Calculated properties

Within RPBE, Cl at the (10-11)[1-210] symmetric tilt grain boundary in hcp Ru (one solute atom per 0.66 nm²) (remark: the same calculation in r2SCAN missed its lab check) is found to have a min E_seg vs. substitutional solute in bulk Ru (E_seg < 0: segregation favored) of -0.61 eV.